| compound | space group | case | theory | remark | work function [eV] |
|---|---|---|---|---|---|
| hexagonal PdRhAs(10-10) | P-62m, No. 189 | 5.6 Å film | r2SCAN meta-GGA | - | 4.6 |
| tetragonal AgY3Mg2(110) | P4/mmm, No. 123 | 5.2 Å film | HSE06 hybrid DFT | - | 3.5 |
| cubic ordered Ba0.5Sr0.5(001) | Fd-3m, No. 227 | 9.6 Å film | DFT (PBEsol) | - | 2.4 |
| WCr | Imma | (001) surface, 17.0 Å film | r2SCAN+rVV10 | - | 5.0 |
| orthorhombic GaScY(001) | Pnma, No. 62 | 8.2 Å film | r2SCAN meta-GGA | - | 2.8 |
| tetragonal AlGaHf(100) | P4/nmm, No. 129 | 3.8 Å film | DFT-LDA | - | 4.4 |
| Mn2FeGa | F-43m | (110) surface, 6.0 Å film | HSE06 hybrid DFT | doubtful | 4.5 |
| SnRu2Mg2 | - | (100) thin film, about 10 Å thick (on the ordered crystal's own axes), with Cd for the outermost Mg | HSE06 hybrid DFT | doubtful: the cells may be in different spin or electronic states, so their differences needn't come from the stated change | 4.0 |
| IrNiCuAl | - | (110) film, about 8 Å thick | vdW-DF-C09 | - | 4.8 |
| CuClI | P-1 | (010) surface, 11.7 Å film | r2SCAN meta-GGA | - | 6.5 |
| rhombohedral ZnMn2C(11-20) | R-3m, No. 166 | 5.6 Å film | r2SCAN meta-GGA | doubtful | 4.1 |
| tetragonal Cu2Ag3(101) | P4/mmm, No. 123 | 11.1 Å film | DFT (PBEsol) | - | 4.4 |
| cubic WTa(311) | Fd-3m, No. 227 | 3.9 Å film | r2SCAN meta-GGA | - | 3.8 |
| SrCaRhGa | - | (11-20) film, about 11 Å thick (on the ordered crystal's own axes), with Sn for the outermost Ga | DFT (PBEsol) | - | 3.3 |
| tetragonal Mo3Ta2(110) | P4/mmm, No. 123 | 9.0 Å film | r2SCAN+SOC | - | 4.6 |
| NiV2Se4 | C2/m | (010) surface, 5.0 Å film | SG4 | - | 5.0 |
| tetragonal InCuNi2(100) | I-4m2, No. 119 | 5.6 Å film | DFT-LDA | - | 4.8 |
| triclinic Mo13V2(110) | P-1, No. 2 | 8.3 Å film | BLYP | - | 3.1 |
| CaY8 | I4/mmm | (110) surface, 22.6 Å film | r2SCAN+SOC | - | 2.8 |
| trigonal Cu7Pd2(11-20) | P-31m, No. 162 | 4.5 Å film | DFT (PBEsol) | - | 4.8 |
| monoclinic CoRh2Ir8(001) | C2/m, No. 12 | 5.8 Å film | HSE06 hybrid DFT | - | 4.9 |
| RhSb | Pnma | (001) surface, 12.6 Å film | HSE06 hybrid DFT | - | 4.7 |
| rhombohedral AgPtRu2(11-20) | R3m, No. 160 | 4.1 Å film | HSE06 hybrid DFT | - | 4.6 |
| Ni2MoGe3 | Pmc21 | (110) surface, 9.8 Å film | DFT (PBEsol) | - | 4.6 |
| IrRhZnSn | F-43m | (110) surface, 4.4 Å film | DFT (PBEsol) | - | 4.8 |
| cubic InCuRhZr(110) | F-43m, No. 216 | 6.8 Å film | DFT (PBEsol) | - | 4.1 |
| monoclinic TiSiGe(001) | P2/c, No. 13 | 6.3 Å film | r2SCAN meta-GGA | - | 4.7 |
| cubic Ni6BSn2(111) | Fm-3m, No. 225 | 13.0 Å film | HSE06 hybrid DFT | - | 4.8 |
| tetragonal ZrNiGeAs(100) | P4/nmm, No. 129 | 5.6 Å film | DFT (PBEsol) | - | 4.5 |
| LaNi2Ga | R-3m | (11-20) surface, 12.4 Å film | DFT-LDA | - | 3.7 |
| W4NbS5Se5 | - | Bi_{Se} (site 1 of 5) in a sheet, 1 in 10 | DFT-LDA | doubtful | 5.3 |
| monoclinic Sc3Te4(001) | C2/m, No. 12 | 18.8 Å film | r2SCAN meta-GGA | - | 4.6 |